amorphous In-Ga-Zn oxide (In:Ga:Zn = 4:1:1), O atom (bonded to 3 In at 2.13 to 2.20 Å), defect-free, quenched sample 4
functional: r²SCAN with semicore states
remark: such values missed their lab check; a learned potential made the glass
quadrupole coupling C_Q of ¹⁷O: 1.80 MHz

bond cleavage in gaseous AlH2Br⁻ yielding AlH2⁻ and a neutral Br atom
functional: ωB97M-V//ωB97X-D3(BJ)
remark: not checked against measurements
dissociation energy at 0 K: 3.92 eV

isolated neutral Pd–Pd atom pair, spin treatment: unrestricted, state: lowest found
functional: scalar-relativistic Hartree-Fock
remark: unlike r2SCAN's
net number of unpaired spins (0.45 Å apart): 8
net number of unpaired spins (0.5 Å apart): 6
net number of unpaired spins (1.2 Å apart): 6
net number of unpaired spins (1.3 Å apart): 4
net number of unpaired spins (2.4 Å apart): 0.00

methylated amorphous SiO2 (a model of SiOCH), with 2.8 Si-CH3 and 1.4 OH per nm², bis(ethylcyclopentadienyl)ruthenium adsorbed on a full inhibitor layer of (dimethylamino)trimethylsilane (bound by SiMe3(NMe2) + H* → SiC3H9* + C2H7N; 0.7 per nm²), 1.45 nm² cell
functional: transition-state theory on optB88-vdW//r²SCAN+rVV10
remark: not checked against measurements; one patch of a glass that a learned potential made; the slab may have a lower form; with estimated vibrations
Arrhenius activation energy of molecular desorption (250 °C): 0.87 eV
log10 of the rate constant of molecular desorption in s⁻¹ (150 °C): 7.9
log10 of the rate constant of molecular desorption in s⁻¹ (250 °C): 9.9
log10 of the rate constant of molecular desorption in s⁻¹ (350 °C): 11.2

gas-phase dissociative ionization e⁻ + W(CO)4(CNMe) → W(CO)4 + CNMe⁺ + 2 e⁻, CNMe: methyl isocyanide
functional: ωB97M-V//ωB97X-D3(BJ)
remark: not checked against measurements
thermochemical threshold energy at 0 K: 13.49 eV

MeCHO adsorbed on bare Co(0001), molecular adsorption, coverage 1.19 nm⁻²
functional: vdW-DF2
remark: the same calculation in r2SCAN+rVV10 missed its lab check
adsorption energy (negative if bound): -0.38 eV

bixbyite diindium trioxide, Ge on the In site next to N on the O site, charge 0, on the In site with 6 O at 2.18 Å, atom: N with 1 Ge at 1.92 Å and 3 In at 2.15 to 2.20 Å, part of the defect
functional: r²SCAN ΔSCF
remark: such values missed their lab check
core-level N 1s binding-energy shift (relative to N on O's site at charge -1): 0.72 eV
initial-state part of the N 1s shift (relative to N on O's site at charge -1): 0.66 eV
final-state (screening) part of the N 1s shift (relative to N on O's site at charge -1): 0.06 eV

amorphous indium gallium zinc oxide with an atomic ratio of In:Ga:Zn = 1:1:4, Ga atom (bonded to 4 O at 1.85 to 1.90 Å), sample 2, generated by quenching, no defect introduced
functional: r²SCAN with semicore states
remark: such values missed their lab check; a learned potential made the glass
quadrupole coupling C_Q of ⁷¹Ga: 23.2 MHz

β-trisilicon tetranitride, Mg on the Si site, charge -1, Cs symmetry, local vibrational mode: the highest of 3, mostly of atoms other than the defect's Mg
functional: HSE06 at r²SCAN's lattice
harmonic wavenumber: 1222 cm-1

Cu3Au-type ZnPt3, r2SCAN-relaxed structure
functional: PBEsol + Boltzmann transport with a constant mean free path
remark: not checked against measurements
transverse orbital magnetoresistance Δρ/ρ (averaged over three axes, with field times mean free path at 100 T nm): 0.85 %
transverse orbital magnetoresistance Δρ/ρ (averaged over three axes, with field times mean free path at 1000 T nm): 33 %
longitudinal orbital magnetoresistance Δρ/ρ (averaged over three axes, with field times mean free path at 100 T nm): 0.36 %
longitudinal orbital magnetoresistance Δρ/ρ (averaged over three axes, with field times mean free path at 1000 T nm): 9.9 %

layered hexagonal phase of AlN with a chromium cation fraction of 8.33%, constrained to stay flat, zero stress, one Al44Cr4N48 special quasirandom structure (SQS)
functional: DFT (LDA)
remark: not checked against measurements
energy relative to the wurtzite phase: 115.6 meV per formula unit

bare m-ZrO2(-111) surface, Cl atom (in Cl3Si; bonded to Si) of reacted SiCl4 (split into Cl3Si (on O and Zr) and Cl (on Zr)), 0.75 nm⁻² coverage
functional: PBEsol ΔSCF on r²SCAN+rVV10 geometries
remark: its lab check passed, but had no case like this; other products may be lower
core-level Cl 2p3/2 binding energy (from the vacuum level of the adsorbate-free surface, calibrated to one measured line): 205.62 eV